Crystal  Space group  System  Theory  Remark  Directionally averaged hole effective mass (harmonic mean) [m0]  experimental value
monoclinic aluminum orthoniobate  P2$_1$/c, no. 14  at 6 GPa  r2SCAN meta-GGA  -  1.572  -
β-tridymite silicon(IV) oxide  P6$_3$/mmc, no. 194  +0.8% biaxial strain in the (10-10) plane  PBE+D3(BJ)  doubtful  1.463  -
matlockite-type BaFCl  P4/nmm  at 2 GPa  PBEsol+D3  -  1.329  -
tetragonal barium calcium hafnium oxide BaCaHf$_2$O$_6$  P4/mmm, no. 123  -  DFT (PBEsol)  doubtful  1.262  -
B3 magnesium telluride  -  -  DFT (PBE)  -  0.417  -
trigonal elemental selenium  P3$_1$21, no. 152  +0.5% uniaxial strain along [0001]  PBE+D3(BJ)  -  0.235  unstrained Se (trigonal, P3121): hole mass 1.4 m_e (density-of-states)
cubic thallium monoiodide  Fm$\bar{3}$m, no. 225  -  AM05  -  0.314  -
B-ditantalum pentoxide  C2/c, no. 15  -  r²SCAN+rVV10  -  3.866  -
orthorhombic calcium strontium titanium oxide Ca$_2$SrTi$_3$O$_9$  Amm2, no. 38  -  PBEsol+U  -  1.178  -
InGa2AlAs4  R3m  -3% uniaxial strain along [0001], other dimensions held  DFT (PBE)  doubtful: the gap is so narrow that the bands may be inverted  0.125  -
rhombohedral scandium strontium tin oxide Sc$_2$SrSnO$_6$  R3, no. 146  -  DFT (PBE)  doubtful  2.576  -
monoclinic bismuth scandium nitride BiSc$_3$N$_4$  C2/m, no. 12  on the lattice of YSc3N4  DFT (PBE)  -  0.394  -